Calculated properties

Task: estimate the r2SCAN meta-GGA result for La2Ir4InSi3 (P-4m2).
Answer: reflectivity (450 nm) 43 %, reflectivity (550 nm) 50 %, reflectivity (633 nm) 49 % and reflectivity (650 nm) 50 %

Q: What does r2SCAN meta-GGA give for Pb4Ti2Ta2O13 (Imm2, no. 44)?
A: The energy above the ground-state hull is 0.0 meV atom⁻¹, the cohesive energy (E_coh) is 6.04 eV per atom, the mass per unit volume is 8.67 g/cm^3 and the ΔEf with SOC is -2.477 eV per atom.